optB88-vdW//r2SCAN+rVV10 predicts that trimethoxy(propyl)silane adsorbed on methylated amorphous SiO2 with 2.8 Si-CH3/nm² and 1.4 OH/nm² (model of SiOCH) (1.45 nm² surface unit cell) (remark: not checked against measurements; one patch of a glass that a learned potential made; the slab may have a lower form) has a molecular adsorption energy, E(surface + molecule) − E(surface) − E(molecule) of -1.26 eV.